DFT results

HSE gives Al on Y's site in cubic Y2O3 (Ia-3) (charge +1, spin 1/2, on the Y site with 6 O at a mean 2.28 Å, about C1 symmetry, nucleus: Y with 6 O at 2.23 to 2.39 Å, 2.23 Å from the atom with the most spin) (remark: the isotropic part lacks core polarization) an isotropic ⁸⁹Y hyperfine coupling a of 9.08 MHz and an axial ⁸⁹Y hyperfine coupling b (A∥ = a + 2b) of 0.21 MHz.

PBEsol on HSE06 geometries predicts that the (O_i + O_i) complex in ferroelectric orthorhombic HfO2 (charge -1, spin 1/2, about C1 symmetry, nucleus: Hf with 7 O at 2.05 to 2.24 Å, 2.05 Å from the atom with the most spin) (remark: this charge is never the stable one; the electron may be partly the host's own; the isotropic part lacks core polarization) has an isotropic ¹⁷⁷Hf hyperfine coupling a of -8.63 MHz and an axial ¹⁷⁷Hf hyperfine coupling b (A∥ = a + 2b) of -0.31 MHz.

r²SCAN predicts that Sc-doped polar orthorhombic HfO2 (Pca2₁) with Sc on 6.25% of cation sites and charge-compensating vacancies on 1.56% of O sites ((111) epitaxial film, biaxial strain of +1%, alloy modelled by one Hf30Sc2O63 SQS, spatially uniform switching where the spacer layers turn polar and the polar layers turn into spacers) (remark: not checked against measurements) has an energy of the reversed state relative to the start, with the dopants left in place of 8.1 meV per formula unit and a spontaneous polarization (half the charge switched along c) of 45.9 μC/cm².

r²SCAN+rVV10 predicts that the point defect Na_i in Mg3CdTe4 (P-43m, No. 215) (alloy with an ordered atomic arrangement) (remark: the guest may have taken a host atom's site; this charge state isn't settled) has a Bader charge of the Na atom (defect charge -1) of 0.82 e.

r²SCAN predicts that vacancy-mediated migration of Cr in NbSi2 (P6222, No. 180) (replacing niobium, with a niobium-site vacancy as its partner) has a Bader charge of Cr (at the transition state) of 0.33 e, a magnetic moment of Cr (at the transition state) of 1.31 μB, a relaxation volume (at the transition state) of -0.9 Å³, a shortest Cr-Si distance (at the transition state) of 2.22 Å and a shortest Cr-Nb distance (at the transition state) of 2.81 Å.

PBEsol ΔSCF on r²SCAN+rVV10 geometries gives a C atom (in a molecule with no bond to the surface; bonded to H and 2 C; one of 4 alike) of intact adsorbed benzotriazole on (101) surface of α-cristobalite SiO2 bearing 2.4 trimethylsiloxy and 2.4 OH groups per square nanometer (areal coverage of 0.61 per square nanometer) (remark: not checked against measurements; one of several forms of this termination) a core-level C 1s binding-energy shift (relative to C bonded to H and 2 C in gaseous benzotriazole, a mean over 4 such atoms) of -0.73 eV.

r²SCAN+rVV10 gives wurtzite ZnO with Li on 16.7% of the cation sites and Sc on 16.7% of the cation sites (stress-free, one quasi-random Zn32Li8Sc8O48 cell, lowest unconstrained path found for polarization reversal in 48 formula units) a volume per cation site (at the transition state) of 22.70 Å³, a c/a ratio (at the transition state) of 1.283 and a theoretical band gap (at the transition state) of 1.6 eV.

LAK on r²SCAN geometries gives an H atom (neighbours In at 1.75 Å (which has 4 O), In at 2.45 Å (5 O); nearest O at 2.69 and 2.72 Å) at an O vacancy holding two H (charge 0; as two H on metals; the missing O was bonded to 4 In; nearest metals In at 2.1 Å, In at 2.3 Å, In at 2.4 Å, In at 2.8 Å and Zn at 3.7 Å) in non-crystalline In-Zn oxide of metal composition In:Zn = 2:1 (remark: such values missed their lab check, which had only other elements; a learned potential made the glass) a quadrupole coupling C_Q of ²H of 0.062 MHz and a field-gradient asymmetry η of 0.12.